Task: estimate the PET-OMAD-S (machine-learned potential) result for CdHg3Te4 (space group P-43m).
Answer: shear modulus (Hill average) 9.81 GPa, Young's modulus (Hill average) 27.12 GPa, highest zone-centre vibration of the computed cell 142.3 cm⁻¹, energy of mixing from CdTe and HgTe in the F-43m structure 2.741 meV/atom, Poisson's ratio (Hill average) 0.382 and longitudinal speed of sound in a polycrystal 2.639 km/s

Task: estimate the MACE-MPA-0 (machine-learned potential) result for Ru4TiAl3 (space group Im-3m).
Answer: shear modulus (Hill average) 114.3 GPa, Young's modulus (Hill average) 285.3 GPa, highest zone-centre vibration of the computed cell 312.2 cm⁻¹, energy of mixing from RuAl and RuTi in the Pm-3m structure -17.26 meV/atom, Poisson's ratio (Hill average) 0.248 and longitudinal speed of sound in a polycrystal 6.553 km/s